First-principles data

r²SCAN+SOC predicts that Rh3BSn (P4/mbm) (remark: doubtful: it includes the strain energy of another functional's geometry) has a formation energy from the elements of -0.4 eV atom⁻¹.